Computed values

At the PBEsol level, Cs2Li2HfSe4 (C222) shows a direction-averaged optical dielectric constant of 4.199 and a directionally averaged long-wavelength refractive index of 2.049.